Simulation summary

Sulfur substituting for selenium (S_Se) (site 3 of 4) in HfZr2TaSe8 (P2/m) (substituted fraction x = 1/16) was studied in r2SCAN+rVV10, where its cell length a equals 6.401 Å, its cell parameter along the b axis equals 3.686 Å, its c lattice constant equals 12.38 Å, its ⟨d_NN⟩ (dopant site, 3-fold coordination) equals 2.513 Å and its ΔV/V (per-atom volumes) equals -0.589 %. Within mBEEF, V substituting for Ta in Ta2RhC (R-3m) (1 in 14) (remark: doubtful: it includes the strain energy of another functional's geometry) is found to have a substitution energy of 0.1 eV. Molybdenum substituting for tellurium (Mo_Te) in InSiTe3 (P-31m) (substituted fraction x = 1/18) was studied in EV93 (remark: doubtful: the moment doesn't fit the electron count, so bands are partly filled on this k-mesh), where its total spin moment per cell equals 2.255 μ_B and its maximum local spin moment equals 1.721 μ_B. A (010) slab of Ni2AgSn (Ama2) (slab thickness = 9.6 Å) was studied in WC, where its calculated bandgap equals 0.0 eV. Within CAM-B3LYP, La3MoO6 (R-3) (remark: not the ground state) is found to have a calculated max. energy gap near E_F of 5.732 eV, a calculated energy gap between occupied and unoccupied states of 5.732 eV and a maximum local spin moment of 2.071 μ_B. A (11-20) slab of CsBiSTe (R3m) (slab thickness = 6.5 Å) was studied in LDA, where its E_vac − E_VBM equals 4.7 eV. Within r2SCAN+D3(BJ), cadmium substituting for indium (Cd_In) (site 1 of 2) in Ti12In3Sn (Pmmm) (substituted fraction x = 1/6) is found to have a density of states within about 0.4 eV of the Fermi energy of 1.308 states/eV per atom. Within r2SCAN, fluorine substituting for oxygen (F_O) in Ba2MnWO6 (I4/mmm) (substituted fraction x = 1/18) (remark: not the ground state) is found to have a total spin moment per cell of 14 μ_B and a maximum local spin moment of 4.297 μ_B. A (110) slab of Pt2Cu3 (P42/m) (slab thickness = 8.2 Å) was studied in r2SCAN+SOC, where its specific surface energy equals 2.1 J/m2. Within rMS-RPBEl, a neutral missing fluorine atom (v_F) (site 2 of 2) in PdO2F2 (P-1) (calculated in a cell of 30 atoms) is found to have a total spin moment per cell of 1.001 μ_B and a maximum local spin moment of 0.161 μ_B. A neutral Au interstitial in Sr2Pd4AuGa3 (P-4m2) (30-atom cell) was studied in HSE12s (remark: doubtful: a label or description may not fit the structure that was computed), where its density of states within about 0.4 eV of the Fermi energy equals 0.358 states/eV per atom. Within PBEsol, a (100) slab of YRuZn2 (I4/mmm) (slab thickness = 6.0 Å) is found to have a work function Φ of 4.2 eV.